At the DFT-PBE level, Sn4As3 (space group R-3m) (remark: doubtful) shows a density of states within about 0.2 eV of the Fermi energy of 0.368 states/eV per atom.